When PdAu4 [C2/m] (-3% biaxial strain in the (010) plane) is calculated with PBEsol (remark: doubtful), the energy relative to the unstrained structure is 14.20 meV per atom.

We ran PBEsol on CaTi2GeO6 [Fm-3m] and found that its electron effective mass m* is 0.56 m0.

When Au7Ag3Sn2Bi3 [P3m1] (under 3 GPa) is calculated with optB88-vdW, the mean atomic volume is 22.9 A^3/atom.

When beta-carborundum (shear strain of +3.6% between the [001] and [110] directions) is calculated with PBE (remark: doubtful), the electron effective mass m* is 0.29 m0. In the lab, unstrained SiC (zincblende, F-43m) shows an electron mass of 0.31 m_e.

When AgCu5Sn2 [Pm] is calculated with PBEsol, the unit-cell parameter a is 4.870 Å, the cell length b is 4.347 Å, the c-axis length is 5.533 Å, the density is 9.400 g/cm^3, the average nearest-neighbor distance is 2.636 Å and the lattice parameter β (conventional cell) is 91.00 degrees.

When CoPd3Ge2Si2 [Pm] (under 6 GPa) is calculated with PBEsol, the calculated band gap is 0.00 eV.

When TaSiC2 [P63mc] is calculated with r2SCAN, the electronic density of states near the Fermi level (within about 0.2 eV) is 0.336 states/eV per atom.

When ZnHgTe2 [R3m] (biaxial ε∥ = -2%, (0001) plane) is calculated with LDA, the lowest Γ-point phonon frequency excluding acoustic modes (imaginary reported as negative) is 25.62 cm⁻¹.

When Mg4GeSiO8 [F-43m] is calculated with r2SCAN, the harmonic average of the effective mass of holes over crystal directions is 2.157 m0, the Hill shear modulus is 117.5 GPa, the VRH Young's modulus is 290.4 GPa, the elastic stiffness constant C11 is 317.2 GPa and the elastic stiffness constant C12 is 116.5 GPa.

We ran SevenNet-l3i5 (machine-learned potential) on CuV2Se4 [Fd-3m] (remark: not the ground state) and found that its mean atomic volume is 20.0 A^3/atom.

When Sn3SiGe4 [P3m1] (biaxial ε∥ = -0.5%, (11-20) plane) is calculated with GFN1-xTB (tight binding), the lowest Γ-point phonon frequency excluding acoustic modes (imaginary reported as negative) is 18.79 cm⁻¹.

We ran r2SCAN on Pb3ZrSn2O9 [Cmmm] (cell parameters taken from Pb3ZrTi2O9) (remark: doubtful) and found that its electron effective mass m* is 0.30 m0.